First-principles data

| Crystal | System | Method | Remark | Result |
|---|---|---|---|---|
| F-substituted 2H-WSe2 (P63/mmc, 6.25% of the Se sublattice, 2.0×10²¹ dopants/cm³) | bulk layered crystal, periodic array of neutral dopants, at the undoped r2SCAN+rVV10 lattice, site symmetry m, no spin-orbit coupling | r2SCAN on r2SCAN+rVV10 geometries | not checked against measurements; another form is close in energy, and other methods may prefer it | shift of the valence band edge on doping (aligned at the host's cores) -0.030 eV; spectral weight kept by the valence band edge 95 %; share of the valence band edge on F 0.6 %; spin splitting of the valence band edge (minority minus majority) 0.045 eV; shift of the conduction band edge on doping (aligned at the host's cores) 0.014 eV; spectral weight kept by the conduction band edge 67 % |
| Ta-doped 2H-MoS2 (P63/mmc) with 3.12% of Mo sites substituted (5.8×10²⁰ cm⁻³) | bulk layered crystal, periodic array of neutral dopants, at the undoped r2SCAN+rVV10 lattice, no spin-orbit coupling | TASK on r2SCAN+rVV10 geometries | not checked against measurements | shift of the valence band edge on doping (aligned at the host's cores) 0.067 eV; spectral weight kept by the valence band edge 96 %; share of the valence band edge on Ta 2.2 %; shift of the conduction band edge on doping (aligned at the host's cores) 0.023 eV; spectral weight kept by the conduction band edge 96 %; share of the conduction band edge on Ta 0.2 % |
| ZnO:Ge (P6₃mc) with [Ge] = 8.8×10²⁰ cm⁻³ (2.08% of Zn sites) | periodic array of neutral dopants, at the undoped r2SCAN lattice, site symmetry 3m, no spin-orbit coupling | LAK on r2SCAN geometries | not checked against measurements | shift of the valence band edge on doping (aligned at the host's cores) -0.020 eV; spectral weight kept by the valence band edge 89 %; share of the valence band edge on Ge 0.0 %; shift of the conduction band edge on doping (aligned at the host's cores) -0.142 eV; spectral weight kept by the conduction band edge 96 %; share of the conduction band edge on Ge 2.8 % |
| Tc-doped 2H-MoTe2 (P63/mmc) with 4.17% of Mo sites substituted (5.4×10²⁰ cm⁻³) | bulk layered crystal, periodic array of neutral dopants, at the undoped r2SCAN+rVV10 lattice, site symmetry mm2, no spin-orbit coupling | TASK on r2SCAN+rVV10 geometries | not checked against measurements; another form is close in energy, and other methods may prefer it | shift of the valence band edge on doping (aligned at the host's cores) -0.025 eV; spectral weight kept by the valence band edge 95 %; share of the valence band edge on Tc 4.9 %; spin splitting of the valence band edge (minority minus majority) 0.045 eV; shift of the conduction band edge on doping (aligned at the host's cores) -0.034 eV; spectral weight kept by the conduction band edge 76 % |
| ZnSe (F-43m) with In replacing 3.12% of the Zn atoms (6.9×10²⁰ cm⁻³) | periodic array of neutral dopants, at the undoped r2SCAN lattice, no spin-orbit coupling | LAK on r2SCAN geometries | not checked against measurements; its carriers are neither clearly free nor bound | shift of the valence band edge on doping (aligned at the host's cores) -0.004 eV; spectral weight kept by the valence band edge 99 %; share of the valence band edge on In 0.4 %; spin splitting of the valence band edge (minority minus majority) 0.012 eV |
| F_O-doped rutile-type GeO2 (P42/mnm) at 2.08% O-site occupancy (1.5×10^21 cm^-3) | periodic array of neutral dopants, at the undoped r2SCAN lattice, no spin-orbit coupling | LAK on r2SCAN geometries | not checked against measurements | shift of the valence band edge on doping (aligned at the host's cores) -0.059 eV; spectral weight kept by the valence band edge 98 %; share of the valence band edge on F 0.2 %; shift of the conduction band edge on doping (aligned at the host's cores) -0.126 eV; spectral weight kept by the conduction band edge 99 %; share of the conduction band edge on F 0.6 % |
| 3C-SiC (F-43m) containing 1.5×10²¹ cm⁻³ of substitutional Cd_C (3.12% of the C sublattice) | periodic array of neutral dopants, at the undoped r2SCAN lattice, no spin-orbit coupling | LAK on r2SCAN geometries | not checked against measurements; its carriers are neither clearly free nor bound | shift of the valence band edge on doping (aligned at the host's cores) -0.253 eV; spectral weight kept by the valence band edge 83 %; share of the valence band edge on Cd 1.1 %; spin splitting of the valence band edge (minority minus majority) 0.050 eV |
| α-Ga2O3 (R-3c) containing 1.3×10²¹ cm⁻³ substitutional Ti on Ga sites (3.12% site fraction) | periodic array of neutral dopants, at the undoped r2SCAN lattice, site symmetry 1, no spin-orbit coupling | TASK on r2SCAN geometries | not checked against measurements; another form is close in energy, and other methods may prefer it | shift of the valence band edge on doping (aligned at the host's cores) -0.015 eV; spectral weight kept by the valence band edge 97 %; share of the valence band edge on Ti 0.2 %; spin splitting of the valence band edge (minority minus majority) -0.001 eV; shift of the conduction band edge on doping (aligned at the host's cores) 0.104 eV; spectral weight kept by the conduction band edge 97 % |